{"compound": "a (001) superlattice of perovskite SrTiO3 and BaTiO3", "system": "3 and 1 cation planes in turn, stress-free, space group Pc, pseudocubic axes a ≤ b", "method": "PBEsol", "remark": "not checked against measurements", "a-axis lattice constant [angstrom]": 3.916, "unit-cell edge length b [angstrom]": 3.916, "cell parameter along the c axis [angstrom]": 3.920, "Vf.u. [Å^3]": 60.11, "avg. ∠M–X–M (X = anion linking MX₆ octahedra) [degrees]": 173.4, "largest absolute difference between a cell angle and 90° [degrees]": 0.1}
{"compound": "wurtzite Al0.67Sc0.33N with substitutional Mg on 6.25% of cations, charge-compensated by N vacancies on 2.08% of the N sublattice", "system": "stress-free, Al29Sc16Mg3N47 SQS supercell, one configuration", "method": "r²SCAN+rVV10", "remark": "not checked against measurements", "a-axis lattice constant [angstrom]": 3.290, "unit-cell edge c [angstrom]": 4.981}